First-principles data

* Ti2Mn4Al3 (P-3m1), (01-11) surface: r²SCAN surface energy 1.84 J m⁻²
* ordered MgSe0.8S0.2 (Immm, no. 71), (010) surface plane: r2SCAN+rVV10 surface energy 0.53 J m⁻²
* Ga3AlSb4 (P-43m), (310) surface: r2SCAN+rVV10 surface energy 0.78 J m⁻²
* Gd3Ni8Sn4 (P63mc), (11-20) surface: r²SCAN surface energy 1.41 J m⁻²
* Sb2C4O5F12 (C2/c, no. 15), (110) surface plane: r2SCAN+D4 surface energy 0.07 J m⁻²
* Mn5Ga3 (Cmmm), (010) surface: r²SCAN surface energy 1.38 J m⁻²
* hexagonal InGdO3, (10-10) surface plane: r²SCAN surface energy 1.18 J m⁻²
* SrLaAu3 (Cmcm), (131) surface: GGA-PBEsol surface energy 0.71 J m⁻²
* AlSiS (R-3m, no. 166), (0001) surface plane: r2SCAN+rVV10 surface energy 0.12 J m⁻²
* Mn12Ge5 (manganese germanide) (R32, no. 155), (01-12) surface plane: r²SCAN surface energy 1.34 J m⁻²
* Rb6Au2Se (R-3m), (01-18) surface: r2SCAN+rVV10 surface energy 0.19 J m⁻²
* FeB-type MnB (Pnma), (110) surface: r²SCAN surface energy 2.82 J m⁻²
* Ni-Pd compound Ni7Pd (Fm-3m, no. 225), (100) surface plane: r²SCAN surface energy 2.33 J m⁻²
* Sm-Mg-Al compound Sm3Mg2Al (P4/mmm, no. 123), (103) surface plane: r²SCAN surface energy 0.99 J m⁻²
* Eu2ZnGe3 (P63/mmc), (10-12) surface: r²SCAN surface energy 0.95 J m⁻²
* Cs2Ca2TeO6 (C2/m), (001) surface: r²SCAN (remark: may be polar) surface energy 1.30 J m⁻²
* La-Au-In compound La4AuIn12 (Im-3m, no. 229), (211) surface plane: r²SCAN surface energy 0.84 J m⁻²
* Li2SrSnTe4 (lithium strontium tin telluride) (I-42m, no. 121), (001) surface plane: r2SCAN+rVV10 surface energy 0.44 J m⁻²
* Sr3CaRhO6 (strontium calcium rhodium oxide) (R-3c, no. 167), (21-31) surface plane: r²SCAN surface energy 1.24 J m⁻²
* chalcopyrite CdSiSb2, (116) surface plane: r2SCAN+rVV10 surface energy 0.65 J m⁻²
* VPt3 (Pm-3m), (221) surface: r²SCAN surface energy 2.17 J m⁻²
* Mn3N (P6322), (11-22) surface: r2SCAN+rVV10 surface energy 1.88 J m⁻²
* KCl5 (potassium chloride) (P-1, no. 2), (110) surface plane: r2SCAN+rVV10 surface energy 0.17 J m⁻²
* Dy-Mg-Co compound Dy4Mg3Co2 (P2/m, no. 10), (20-1) surface plane: r²SCAN surface energy 0.92 J m⁻²
* Li2BeCl4 (lithium beryllium chloride) (Pnma, no. 62), (100) surface plane: r²SCAN surface energy 0.15 J m⁻²
* popovite (Cu5O10As2), (001) surface plane: r²SCAN surface energy 0.67 J m⁻²
* ZnBeSi2P4 (I-4, no. 82), (100) surface plane: r²SCAN surface energy 1.12 J m⁻²
* Sc4PdZn3 (P4/mmm), (001) surface: r²SCAN surface energy 1.60 J m⁻²
* Zr-Fe-Ga compound ZrFe6Ga6 (Immm, no. 71), (011) surface plane: r²SCAN surface energy 1.92 J m⁻²
* Sr3Al3N5 (strontium aluminum nitride) (P-1, no. 2), (10-1) surface plane: r²SCAN surface energy 0.94 J m⁻²
* Rb-Au-In compound Rb2Au5In3 (C2/m, no. 12), (210) surface plane: r²SCAN surface energy 0.45 J m⁻²
* FeCo3Ge (iron cobalt germanide) (R3m, no. 160), (01-18) surface plane: r²SCAN surface energy 2.01 J m⁻²